DFT results

At the r2SCAN level, trigonal SrGa2Ge2 (P-3m1) shows an atomic volume of 23.2 A^3/atom.

At the HSE06 level, PbBi16O19(SO3)7 (P1) shows an atomic volume of 15.5 A^3/atom.

According to HSEsol, monoclinic PbCd16Zn7Se16S8 (Pm) has an atomic volume of 25.3 A^3/atom.

According to r2SCAN, monoclinic rubidium tetratitanate (C2/m) has an atomic volume of 14.0 A^3/atom.